DFT (PBEsol) gives a nanosheet of Sn$_3$PtS$_2$Se$_6$ (remark: doubtful) an electron affinity of 5.0 eV.
PBE+D3(BJ) gives the (110) facet of Li$_3$As (Fm$\bar{3}$m) (film 10.8 angstroms in thickness) an electron affinity of 3.0 eV.
DFT (PBEsol) gives the (110) facet of orthorhombic tridymite (SiO$_2$) (C222$_1$) (film 4.4 angstroms in thickness) an electron affinity of 2.8 eV. Experimentally, SiO2 (phase not stated) has an electron affinity of 0.9 eV.
MS2 predicts that a nanosheet of MoSSe (Imm2) (number of layers: 1) has an electron affinity of 4.1 eV.